First-principles data

crystal & symmetry & system & functional & remark & result \\
\hline
hexagonal Laves phase Be$_2$W & - & neutral W antisite on the Be site (site 2 of 2), 36-atom cell & DFT (PBEsol) & - & density of states within about 0.4 eV of the Fermi energy 0.304 states/eV per atom \\
Ta$_2$W$_2$MoN$_5$ (tantalum tungsten molybdenum nitride) & P$\bar{6}$m2, no. 187 & Ta-site Zr, 1 in 8 & r2SCAN meta-GGA & doubtful: the cells may differ in a second way, such as a distortion that only some of them made, so their differences needn't come from the stated change & energy of substitution -1.25 eV \\
K$_2$IrO$_4$ (potassium iridium oxide) & C2/m, no. 12 & (001) slab, 11.6 Å film & HSE06 hybrid DFT & - & maximum atom-resolved spin moment 0.422 Bohr magnetons \\
MnPd5Bi & P4/mmm & neutral Pd vacancy (10-fold site), 28-atom cell & DFT (PBEsol) & - & density of states within about 0.4 eV of the Fermi energy 0.491 states/eV per atom; spin polarization near E$_F$ 20.50 %; net spin magnetic moment per cell 17.78 Bohr magnetons; maximum atom-resolved spin moment 3.986 Bohr magnetons \\
PtAgBi$_2$ intermetallic & P$\bar{3}$m1, no. 164 & (10$\bar{1}$0) slab, 3.8 Å film & mBEEF & doubtful & WF 4.56 eV \\
PtSbTe & P2$_1$3, no. 198 & - & DFT (PBEsol) & - & density of states within about 0.4 eV of the Fermi energy 0.469 states/eV per atom \\
CaLa4N4 & I4/m & (001) surface, 7.9 Å film & r2SCAN+SOC & doubtful: it includes the strain energy of another functional's geometry & specific surface energy 0.65 J/m² \\
MgYGe (magnesium yttrium germanide) & I4/mmm, no. 139 & Ge-site Al, 1 in 10 & r2SCAN meta-GGA & - & density of states within about 0.4 eV of the Fermi energy 0.356 states/eV per atom \\
W$_4$MoS$_6$Te$_4$ & Cm, no. 8 & free-standing 2D crystal, 2 layers & r2SCAN+D3(BJ)-ATM & - & calculated minimum direct band gap 0.985 eV \\
Ag5Sn & Cmmm & (100) surface, 8.4 Å film & r2SCAN+D3(BJ) & - & density of states within about 0.2 eV of the Fermi energy 0.277 states/eV per atom \\
Mn$_4$GeS$_8$ & R$\bar{3}$m, no. 166 & neutral N at an interstitial site, 26-atom cell, from the pure elements & BEEF-vdW & doubtful: it includes the strain energy of another functional's geometry & E$_f$ 2.68 eV \\
6R-tantalum disulfide & R3m, no. 160 & Ta-site Pb (site 2 of 2), 1 in 8 & OFR2 & doubtful: it includes the strain energy of another functional's geometry & energy of substitution 4.80 eV \\
CuAsSe$_2$ & Pnma, no. 62 & Cu-site Mn, 12.5% Mn & DFT-LDA & doubtful: the moment doesn't fit the electron count, so bands are partly filled on this k-mesh & net spin magnetic moment per cell 4.946 Bohr magnetons; maximum atom-resolved spin moment 3.972 Bohr magnetons \\
Mn$_5$Ge (manganese germanide) & Cmmm, no. 65 & (100) slab, 3.7 Å film & r2SCAN meta-GGA & - & net spin moment 2.95 μB/atom \\
La$_6$As$_2$P$_3$S & C2/m, no. 12 & neutral As antisite on the P site (site 2 of 2), 36-atom cell & r2SCAN meta-GGA & - & average outward relaxation of the first-neighbor shell around the defect 0.031 Å; maximum change in position of a host atom 0.037 Å \\
Ta$_2$MnRu intermetallic & P4/mmm, no. 123 & (110) slab, 4.3 Å film & LDA (VWN) & - & net spin moment 0.00 μB/atom \\
AuCu$_3$In intermetallic & Imma, no. 74 & - & optPBE-vdW & - & calculated bandgap energy 0.00 eV \\
LaPtSbO$_6$ & P312, no. 149 & neutral Pt vacancy, 54-atom cell & DFT (PBEsol) & - & net spin magnetic moment per cell 4 Bohr magnetons; maximum atom-resolved spin moment 0.331 Bohr magnetons \\
magnesium orthovanadate & Cmce, no. 64 & Mg-site In (site 2 of 2), 1 in 6 & Hartree-Fock & doubtful: the cell isn't fully relaxed & net spin magnetic moment per cell 1 Bohr magnetons; maximum atom-resolved spin moment 0.858 Bohr magnetons \\
LaFe2Si & R3m & (11-20) surface, 5.9 Å film & HSE12s & - & calculated bandgap energy 0.00 eV \\
YAlCO & P6$_3$mc, no. 186 & neutral O vacancy, 32-atom cell & HISS & - & calculated widest band gap in the vicinity of the Fermi level 1.607 eV; calculated ε(lowest unoccupied) − ε(highest occupied) 1.607 eV \\
Ti$_2$NSb & P6$_3$/mmc, no. 194 & - & BEEF-vdW & doubtful: it includes the strain energy of another functional's geometry & ΔE$_f$ -0.99 eV/atom \\
TaMoRuPt intermetallic & Pmmm, no. 47 & - & HISS & - & V/N 15.1 Å³ per atom \\
CsAgBr$_2$Cl & I4/mmm, no. 139 & neutral Cl vacancy, 30-atom cell, from the pure elements & DFT (PBEsol) & doubtful & E$_f$ 0.91 eV \\
SnSi$_3$ (tin silicide) & Cm, no. 8 & - & PET-OMat-S (machine-learned potential) & - & v$_t$ (polycrystal) 3.221 km/s; Debye temperature from elastic constants 359.4 K \\
Ga$_5$N$_2$P$_3$ & Imm2, no. 44 & (100) slab, 3.6 Å film & r2SCAN meta-GGA & - & IP 5.98 eV \\
Fe$_2$IrRh$_6$ intermetallic & C2/m, no. 12 & - & DFT (PBEsol) & - & V/N 13.2 Å³ per atom \\
Ti$_2$TaGe$_2$ (titanium tantalum germanide) & P4/mbm, no. 127 & - & r2SCAN meta-GGA & - & ΔE$_f$ -0.65 eV/atom \\
NiAl2O4 & I41/amd & Ta substituting for Al, 1 in 8 & r2SCAN meta-GGA & - & energy of substitution 0.77 eV \\
Sc$_2$BiTe (scandium bismuth telluride) & R3m, no. 160 & neutral Bi antisite on the Sc site (site 2 of 2), 28-atom cell, from the pure elements & DFT (PBEsol) & - & E$_f$ 2.99 eV \\
Cs2CO3 & P21/c & - & MGGAC & - & calculated widest band gap in the vicinity of the Fermi level 4.400 eV; calculated ε(lowest unoccupied) − ε(highest occupied) 4.400 eV \\
Hf$_6$AlInP$_2$ (hafnium aluminum indium phosphide) & Amm2, no. 38 & - & DFT (PBEsol) & - & density of states within about 0.4 eV of the Fermi energy 0.638 states/eV per atom; mixing energy relative to Hf$_3$AlP and Hf$_3$InP in the Cmcm structure -3.644 meV atom⁻¹ \\